First-principles data

Au on the Si site in 3C-CSi (No. 216) (3C polytype, charge -2, spin 1/2, about Cs symmetry, nucleus: C with 4 Si at 1.87 to 1.90 Å, 6.38 Å from the atom with the most spin, mean of 2 alike) was studied in PBEsol on HSE06 geometries, where its isotropic HFCC for ¹³C equals 14.8 MHz, its axial component b of the carbon-13 hyperfine tensor (A∥ = a + 2b) equals 2.05 MHz and its spin-up minus spin-down electron count in the atom's Voronoi cell equals 0.021 electrons. Pd on C's site in C (Fd-3m) (charge 0, spin 1, about C3v symmetry, nucleus: C with 4 C at 1.52 to 1.55 Å, 3.87 Å from the atom with the most spin, mean of 3 alike) was studied in DD-PBE0 on HSE06 geometries, where its isotropic HFCC for ¹³C equals 9.97 MHz, its axial component b of the carbon-13 hyperfine tensor (A∥ = a + 2b) equals 1.21 MHz and its spin-up minus spin-down electron count in the atom's Voronoi cell equals 0.018 electrons.